Simulation summary

| compound | case | method | remark | result |
|---|---|---|---|---|
| F-43m GaAs containing 6.9×10²⁰ cm⁻³ of Sn_Ga defects (3.12% of Ga sites) | periodically repeated neutral dopants, lattice constants fixed at the undoped r2SCAN values, no SOC | HSE06 on r2SCAN geometries | this method missed its lab check; the sampled k-points may miss some valleys | optical bandgap increase of the undoped host with as many excess electrons in a homogeneous neutralizing background 0.771 eV; Drude effective mass of the pure host with as many conduction electrons on a homogeneous positive background 0.194 mₑ; bare free-carrier plasmon energy of the impurity-free host with the same number of added electrons in jellium 2.21 eV |
| InAs (space group F-43m) doped with Cd to 1.1×10²¹ cm⁻³ (6.25% substitution of In) | ordered doping with neutral centers, lattice parameters constrained to undoped r2SCAN+rVV10 values, excluding spin-orbit coupling | LAK on r2SCAN geometries | the same calculation in HSE06 missed its lab check | BM shift (undoped host, RBA, same hole density p) 0.534 eV; Drude effective mass for an equal density of holes in the rigid bands of the undoped host 0.516 mₑ; unscreened intraband plasma energy ħω_p of the dopant-free host with the Fermi level rigidly shifted to the same hole density 1.72 eV |
| GaAs (F-43m) with Ge on 6.25% of the Ga sites (1.4×10²¹ cm⁻³) | periodic array of neutral dopants, at the undoped r2SCAN lattice, no spin-orbit coupling | TASK on r2SCAN geometries | the same calculation in HSE06 missed its lab check | Burstein–Moss shift ΔE_BM (undoped host, rigid bands, same electron concentration) 0.910 eV; optical effective mass for the same electron doping modeled by a rigid Fermi-level shift in the undoped host 0.239 mₑ; bare plasma energy for the same number of electrons in the rigid bands of the undoped host 2.82 eV |
| phosphorus-doped germanium (Fd-3m) with a substitutional dopant concentration of 3.4×10²⁰ cm⁻³ (0.781 at.%) | periodic neutral impurities, r2SCAN lattice of the undoped host, spin-orbit coupling neglected, conduction band minimum taken at the L point | DFT-r2SCAN | the same calculation in HSE06 missed its lab check; the sampled k-points may miss some valleys | optical bandgap increase of the undoped host with as many excess electrons in a homogeneous neutralizing background 0.370 eV; Drude effective mass of the pure host with as many conduction electrons on a homogeneous positive background 0.145 mₑ; bare free-carrier plasmon energy of the impurity-free host with the same number of added electrons in jellium 1.80 eV |
| β-Ga2O3 (space group C2/m) doped with 6.3×10²⁰ cm⁻³ F substituting for 1.11% of the O | ordered array of neutral impurities, 3 nearest-neighbor Ga of which 1 tetrahedral, pure host's r2SCAN lattice, local symmetry C_s, spin-orbit coupling neglected | LAK on r2SCAN geometries | the same calculation in HSE06 missed its lab check; another form is close in energy, and other methods may prefer it | Burstein–Moss shift ΔE_BM (undoped host, rigid bands, same electron concentration) 0.828 eV; optical effective mass for the same electron doping modeled by a rigid Fermi-level shift in the undoped host 0.393 mₑ; bare plasma energy for the same number of electrons in the rigid bands of the undoped host 1.49 eV |
| Ge-doped GaN (P63mc, 6.25% of Ga sites substituted, 2.7×10²¹ cm⁻³) | periodically repeated neutral dopants, lattice constants fixed at the undoped r2SCAN values, no SOC | TASK on r2SCAN geometries | the same calculation in HSE06 missed its lab check | Burstein–Moss shift ΔE_BM (undoped host, rigid bands, same electron concentration) 2.227 eV; optical effective mass for the same electron doping modeled by a rigid Fermi-level shift in the undoped host 0.603 mₑ; bare plasma energy for the same number of electrons in the rigid bands of the undoped host 2.51 eV |
| Sn-doped In2O3 (Ia-3, 6.25% of In sites substituted, 1.9×10²¹ cm⁻³) | neutral dopant in a periodic supercell, site coordinated by 6 O, undoped r2SCAN lattice parameters, site symmetry -3, without SOC | LAK on r2SCAN geometries | the same calculation in HSE06 missed its lab check; another form is close in energy, and other methods may prefer it | Burstein–Moss shift ΔE_BM (undoped host, rigid bands, same electron concentration) 1.680 eV; optical effective mass for the same electron doping modeled by a rigid Fermi-level shift in the undoped host 0.463 mₑ; bare plasma energy for the same number of electrons in the rigid bands of the undoped host 2.39 eV |
| ZnO (P63mc) with Ga on 2.78% of the Zn sites (1.2×10²¹ cm⁻³) | periodic array of neutral dopants, at the undoped r2SCAN lattice, no spin-orbit coupling | TASK on r2SCAN geometries | the same calculation in HSE06 missed its lab check | Burstein–Moss shift ΔE_BM (undoped host, rigid bands, same electron concentration) 1.281 eV; optical effective mass for the same electron doping modeled by a rigid Fermi-level shift in the undoped host 0.460 mₑ; bare plasma energy for the same number of electrons in the rigid bands of the undoped host 1.88 eV |